At the PBEsol level, NbV2In(110) surface (Fm-3m) shows a vacuum work function of 4.59 eV.

According to r2SCAN, the (100) surface of Sm2CrNiSi4 (Pmmn) has a vacuum work function of 4.11 eV.

According to r2SCAN, the (110) surface of Mn5FeIr3 (Cmcm) has a vacuum work function of 4.05 eV.

According to r2SCAN, Ta2WSi(310) surface (P4_2/nbc) has a vacuum work function of 4.05 eV.

At the r2SCAN level, L10 NiPt(001) surface shows a vacuum work function of 4.24 eV.

According to r2SCAN, the (301) surface of TiAu4 (I4/m) has a vacuum work function of 4.48 eV.

At the r2SCAN level, VRu3Ge2(0001) surface (P-3m1) shows a vacuum work function of 4.48 eV.

At the r2SCAN level, the (110) surface of NiPd2Zn (P4/mmm) shows a vacuum work function of 4.61 eV.

At the r2SCAN level, GdHf4Fe5(001) surface (P4/mmm) shows a vacuum work function of 2.13 eV.

According to r2SCAN, FePtGa(0001) surface (P6_3/mmc) has a vacuum work function of 4.26 eV.

At the r2SCAN level, CaSc3O5(012) surface (Cmcm) shows a vacuum work function of 3.68 eV.

At the r2SCAN level, CuBeO2(100) surface (P4_2/mmc) shows a vacuum work function of 5.32 eV.

According to r2SCAN, LaCd2(10-12) surface (P6/mmm) has a vacuum work function of 3.15 eV.

At the r2SCAN level, Zr3O(10-10) surface (R-3c) shows a vacuum work function of 3.08 eV.

At the r²SCAN+rVV10 level, Sc2MnCo3(0001) surface (P6_3/mmc) shows a vacuum work function of 3.15 eV.

According to r2SCAN, MnRu3(201) surface (Pmmn) has a vacuum work function of 4.67 eV.

At the PBEsol level, TiIn(101) surface (P4/mmm) shows a vacuum work function of 4.36 eV.

According to r2SCAN, Sc3Ru4Zn5(11-20) surface (P-3m1) has a vacuum work function of 4.06 eV.

According to r2SCAN, YPaOs(102) surface (Pnma) has a vacuum work function of 3.04 eV.

According to r2SCAN, Sc2Zr2Ta7C9(-211) surface (P-1) has a vacuum work function of 3.59 eV.

At the r2SCAN level, the (20-1) surface of Ru2O5 (C2/c) shows a vacuum work function of 6.49 eV.

According to r2SCAN, MgCo2Ge2(105) surface (I4/mmm) (no spin) has a vacuum work function of 4.08 eV.

According to PBEsol, the (10-10) surface of V9InSn2 (P-3c1) has a vacuum work function of 4.25 eV.

At the r2SCAN level, Ru3B(10-14) surface (R-3c) shows a vacuum work function of 4.81 eV.